Calculated properties

compound	space group	measured	functional	shear modulus [GPa]	Young's modulus [GPa]
Ca2IrO5	Pnma	-	r2SCAN	50	128
alpha-V2O5	-	-	r²SCAN+U	35	88
Co5Pt	C2/m	-	r2SCAN	96	249
TiNb2C3	P-3m1	-	r²SCAN+rVV10	214	519
Hf6PtC4	C2/m	-	r2SCAN	110	276
Sc3PdGa3	C2/m	-	r2SCAN	47	121
RuY6O12	R-3	-	r2SCAN	64	168
Ga4GeSb2Te	I-42m	-	r2SCAN	34	84
V2TlCl8	P-1	-	r2SCAN	7	17
LiB6C	Amm2	-	r2SCAN	194	441
2H-MoSe2	P63/mmc	-	r²SCAN+rVV10	35	85
Heusler Co2NbAl	Fm-3m	-	r2SCAN	111	282
Fe14CrSi	Cmmm	-	r2SCAN	64	171
WInO4	P-1	-	r2SCAN	77	204
InLa2O2	I4/mmm	-	r2SCAN	31	79
CuI2O6	P21	-	r²SCAN+U+rVV10	23	58
TaGa3Sr3Si2O14	P321	-	r2SCAN	51	131
Mn4Co3	I4/mmm	-	r2SCAN	102	254
kesterite SnZnCu2S4	-	-	r2SCAN	32	85
CaAg2Ga	Pnma	-	r2SCAN	23	61
Ni2TlSbO6	R3	-	r²SCAN+U	67	177
ZnTi3N	Cmcm	-	r2SCAN	106	262
DyKSe4	P4/nbm	-	r²SCAN+rVV10	26	64
double perovskite TiMnLa2O6	-	-	r2SCAN	71	186
InLiGe2O6	C2/c	-	r2SCAN	45	117
Fe2CrAl	F-43m	-	r2SCAN	64	166
MoNa3O4	Pmn21	-	r²SCAN+U+rVV10	18	48
Bi2OS2	C2/m	-	r²SCAN+rVV10	17	44
ordered Zr0.125Ti0.875N	Fm-3m	-	r2SCAN	189	465
CaO	P63/mmc	CaO (Fm-3m): shear modulus = 81 GPa, Young's modulus = 200 GPa (ceramic)	r²SCAN+rVV10	35	95
Pd3ScLi4	P4mm	-	r2SCAN	15	40
V6Cu7O19	P-1	-	r²SCAN+U	34	95